First-principles data

1. O4ScTa (P2_1/c, monoclinic): r²SCAN lattice parameter along the a axis 5.718 angstrom, lattice parameter b 4.785 angstrom, c 5.687 angstrom
2. AlGa6Sb7 (P1, triclinic), neutral antisite Ga on the Sb sublattice (site 2 of 7), simulation box of 28 atoms: r²SCAN average nearest-neighbor outward relaxation at the defect site -0.154 angstrom, largest displacement magnitude among host-lattice atoms 0.177 angstrom
3. Ga2HfY2(100) surface (P4/mbm, tetragonal), 14.5 Å thick layer: HSE12s (remark: doubtful: it includes the strain energy of another functional's geometry) E_surf 1.78 J m-2
4. GaMgRu, (110) thin film, around 14 angstroms thick, outermost gallium swapped out for aluminum: HISS computed E_gap 0.00 eV